Computed values

| Compound | Symmetry | Case | Method | Remark | Result |
|---|---|---|---|---|---|
| RuF* on Al/Ru-terminated RuAl(110) | - | - | r2SCAN+rVV10//rev-vdW-DF2 | the same calculation in rev-vdW-DF2 missed its lab check; the slab's lower magnetic state isn't used | ΔE_f (vs. Ru(s), HF(g), H₂(g)) 0.42 eV |
| aqueous conversion of [Fe(H3SiO4)2(H2O)4] (octahedral, quintet, ligand bound by 2 O, protonated at O ×6) to [Fe(H3SiO4)2(H2O)3] (trigonal bipyramidal, quintet, ligand bound by 2 O, protonated at O ×6) | - | balanced by liquid water; ligand, in any protonation state: silicate | PBE0-D3(BJ)/SMD//B3LYP-D4 with no outer waters | not checked against measurements | standard Gibbs energy difference (products − reactants) at 25 °C -10.6 kJ/mol |
| AlN(0001) with 75% of the top-layer Al atoms terminated by OH and 25% by H₂O | - | etch step *Al + *OH + HCl(g) → *Al-Cl + H2O(g) (HCl turning OH into H2O), 1.00 nm² slab model | RPBE//r2SCAN+rVV10 | not checked against measurements; includes a rearrangement after desorption; other bonds change too; the polar slab has an unscreened field; the surface is metastable, as it has a lower form | desorption energy of the gas-phase product -0.65 eV |
| HfSi₂ | Cmcm | freestanding 1.7 nm thick membrane with (010) surface orientation, made, 11-atomic-layer slab, both surfaces Si-terminated, unrelaxed spacing of 2.10 Å to the subsurface Hf layer, T = 300 K, transport along [100] | PBEsol on rescaled r2SCAN geometries | not checked against measurements | ballistic conductance divided by width (G_b/W) 12.2 G₀/nm; ballistic conductance per unit cross-sectional area 0.557 ×10¹⁵ S/m²; bulk-normalized ballistic conductance per area 1.49; bulk-normalized conductivity (CRTA, same τ as bulk) 1.29 |